compound, symmetry, case, method, remark, result
RbLi(BH4)2, "Cmc21, no. 36", holes, r²SCAN with spin–orbit coupling, "The holes are so heavy that they may hop rather than move in bands, which the calculation assumes", Seebeck coefficient at 900 K (doping 1e+18 per cm³) 905 μV/K; Seebeck coefficient at 900 K (doping 1e+19 per cm³) 707 μV/K; Seebeck coefficient at 900 K (doping 1e+20 per cm³) 508 μV/K; Seebeck coefficient at 900 K (doping 1e+21 per cm³) 309 μV/K
orthorhombic Y2W3O12, "Pbcn, no. 60", holes, r²SCAN with spin–orbit coupling, "The holes are so heavy that they may hop rather than move in bands, which the calculation assumes", Seebeck coefficient at 900 K (doping 1e+18 per cm³) 856 μV/K; Seebeck coefficient at 900 K (doping 1e+19 per cm³) 658 μV/K; Seebeck coefficient at 900 K (doping 1e+20 per cm³) 459 μV/K; Seebeck coefficient at 900 K (doping 1e+21 per cm³) 262 μV/K
Sr3Ta2O8, "C2/c, no. 15", holes, HSE06 with spin–orbit coupling, "The holes are so heavy that they may hop rather than move in bands, which the calculation assumes", Seebeck coefficient at 900 K (doping 1e+18 per cm³) 822 μV/K; Seebeck coefficient at 900 K (doping 1e+19 per cm³) 624 μV/K; Seebeck coefficient at 900 K (doping 1e+20 per cm³) 426 μV/K; Seebeck coefficient at 900 K (doping 1e+21 per cm³) 226 μV/K
sanbornite (BaSi2O5), -, holes, HSE06 with spin–orbit coupling, "The holes are so heavy that they may hop rather than move in bands, which the calculation assumes", Seebeck coefficient at 900 K (doping 1e+18 per cm³) 869 μV/K; Seebeck coefficient at 900 K (doping 1e+19 per cm³) 671 μV/K; Seebeck coefficient at 900 K (doping 1e+20 per cm³) 473 μV/K; Seebeck coefficient at 900 K (doping 1e+21 per cm³) 276 μV/K
DySI, "Pmmn, no. 59", electron carriers, DFT-HSE06, -, Seebeck coefficient at 900 K (doping 1e+18 per cm³) -792 μV/K; Seebeck coefficient at 900 K (doping 1e+19 per cm³) -593 μV/K; Seebeck coefficient at 900 K (doping 1e+20 per cm³) -396 μV/K; Seebeck coefficient at 900 K (doping 1e+21 per cm³) -202 μV/K
AuP, Imma, holes, r²SCAN with spin–orbit coupling, "The undoped crystal's own electrons and holes change the coefficient by 10 μV/K or more up to 10¹⁸ per cm³ at 600 K and up to 10¹⁹ at 900 K, and the second set's often at heavier doping and lower temperature too. Those values hang on the gap, and on giving electrons and holes the same relaxation time. r2SCAN usually makes a gap too narrow. HSE06 gives these bands a gap of 1.19 eV", Seebeck coefficient at 900 K (doping 1e+18 per cm³) 18 μV/K; Seebeck coefficient at 900 K (doping 1e+19 per cm³) 520 μV/K; Seebeck coefficient at 900 K (doping 1e+20 per cm³) 365 μV/K; Seebeck coefficient at 900 K (doping 1e+21 per cm³) 168 μV/K
LiNb3O8, C2/c, holes, r²SCAN with spin–orbit coupling, -, Seebeck coefficient at 900 K (doping 1e+18 per cm³) 838 μV/K; Seebeck coefficient at 900 K (doping 1e+19 per cm³) 640 μV/K; Seebeck coefficient at 900 K (doping 1e+20 per cm³) 442 μV/K; Seebeck coefficient at 900 K (doping 1e+21 per cm³) 247 μV/K
InBr3, "C2/m, no. 12", electron carriers, HSE06 with spin–orbit coupling, -, Seebeck coefficient at 900 K (doping 1e+18 per cm³) -635 μV/K; Seebeck coefficient at 900 K (doping 1e+19 per cm³) -439 μV/K; Seebeck coefficient at 900 K (doping 1e+20 per cm³) -260 μV/K; Seebeck coefficient at 900 K (doping 1e+21 per cm³) -114 μV/K
YOF, Fddd, electrons, r²SCAN with spin–orbit coupling, -, Seebeck coefficient at 900 K (doping 1e+18 per cm³) -567 μV/K; Seebeck coefficient at 900 K (doping 1e+19 per cm³) -370 μV/K; Seebeck coefficient at 900 K (doping 1e+20 per cm³) -184 μV/K; Seebeck coefficient at 900 K (doping 1e+21 per cm³) -69 μV/K
1T-ZrSe2, P-3m1, holes, r²SCAN with spin–orbit coupling, "The undoped crystal's own electrons and holes change the coefficient by 10 μV/K or more up to 10¹⁹ per cm³ at 600 K and up to 10¹⁹ at 900 K, and the second set's often at heavier doping and lower temperature too. Those values hang on the gap, and on giving electrons and holes the same relaxation time. r2SCAN usually makes a gap too narrow. HSE06 gives these bands a gap of 0.80 eV", Seebeck coefficient at 900 K (doping 1e+18 per cm³) 10 μV/K; Seebeck coefficient at 900 K (doping 1e+19 per cm³) 172 μV/K; Seebeck coefficient at 900 K (doping 1e+20 per cm³) 249 μV/K; Seebeck coefficient at 900 K (doping 1e+21 per cm³) 97 μV/K
SrHBr, P4/nmm, electrons, HSE06 with spin–orbit coupling, -, Seebeck coefficient at 900 K (doping 1e+18 per cm³) -570 μV/K; Seebeck coefficient at 900 K (doping 1e+19 per cm³) -373 μV/K; Seebeck coefficient at 900 K (doping 1e+20 per cm³) -194 μV/K; Seebeck coefficient at 900 K (doping 1e+21 per cm³) -94 μV/K
RbNaO, "P4/nmm, no. 129", electron carriers, r²SCAN with spin–orbit coupling, -, Seebeck coefficient at 900 K (doping 1e+18 per cm³) -501 μV/K; Seebeck coefficient at 900 K (doping 1e+19 per cm³) -305 μV/K; Seebeck coefficient at 900 K (doping 1e+20 per cm³) -131 μV/K
ordered Ba0.2Ca0.8Se, "C2/m, no. 12", holes, r²SCAN with spin–orbit coupling, -, Seebeck coefficient at 900 K (doping 1e+18 per cm³) 648 μV/K; Seebeck coefficient at 900 K (doping 1e+19 per cm³) 450 μV/K; Seebeck coefficient at 900 K (doping 1e+20 per cm³) 258 μV/K; Seebeck coefficient at 900 K (doping 1e+21 per cm³) 99 μV/K
SrPdPt2O6, "Cmmm, no. 65", electron carriers, HSE06 with spin–orbit coupling, -, Seebeck coefficient at 900 K (doping 1e+18 per cm³) -704 μV/K; Seebeck coefficient at 900 K (doping 1e+19 per cm³) -506 μV/K; Seebeck coefficient at 900 K (doping 1e+20 per cm³) -311 μV/K; Seebeck coefficient at 900 K (doping 1e+21 per cm³) -145 μV/K
AuI, "P42/ncm, no. 138", electron carriers, r²SCAN with spin–orbit coupling, -, Seebeck coefficient at 900 K (doping 1e+18 per cm³) -730 μV/K; Seebeck coefficient at 900 K (doping 1e+19 per cm³) -532 μV/K; Seebeck coefficient at 900 K (doping 1e+20 per cm³) -336 μV/K; Seebeck coefficient at 900 K (doping 1e+21 per cm³) -154 μV/K
ZrSeS, P3m1, electrons, HSE06 with spin–orbit coupling, -, Seebeck coefficient at 900 K (doping 1e+18 per cm³) -726 μV/K; Seebeck coefficient at 900 K (doping 1e+19 per cm³) -554 μV/K; Seebeck coefficient at 900 K (doping 1e+20 per cm³) -358 μV/K; Seebeck coefficient at 900 K (doping 1e+21 per cm³) -173 μV/K